Simulation summary

crystal & symmetry & case & method & surface energy [J/m²] \\
\hline
(111)-oriented MnFeGa$_{2}$ surface & I4/mmm, #139 & - & r²SCAN+rVV10 & 1.75 \\
(112)-oriented Sn$_{5}$SbTe$_{4}$ surface & I4/mmm, #139 & - & r²SCAN+rVV10 & 0.39 \\
(112)-oriented SmPtSi surface & I4$_{1}$md, #109 & - & r²SCAN & 1.27 \\
Hg2BeTe3 & Cmc21 & (100) surface & r²SCAN & 0.13 \\
(10$\bar{1}$3)-oriented Ta$_{2}$V$_{3}$Ge surface & P6$_{3}$/mmc, #194 & - & r²SCAN & 2.70 \\
(331)-oriented GdAg$_{4}$Cd surface & F$\bar{4}$3m, #216 & - & r²SCAN & 1.11 \\
(20$\bar{1}$)-oriented Pd$_{4}$Cu$_{3}$ surface & C2/m, #12 & - & r²SCAN & 1.60 \\
TaNb2B2 & P4/mbm & (201) surface & r²SCAN & 3.10 \\
(310)-oriented antiperovskite Y$_{3}$TlC surface & - & - & r²SCAN & 1.49 \\
(001)-oriented SrLu$_{2}$O$_{4}$ surface & Pnma, #62 & - & r²SCAN & 1.12 \\
(001)-oriented HoNiO$_{3}$ surface & Pnma, #62 & - & r²SCAN & 1.63 \\
(001)-oriented Li$_{6}$TaNbTe$_{8}$ surface & P$\bar{4}$m2, #115 & - & r²SCAN & 0.19 \\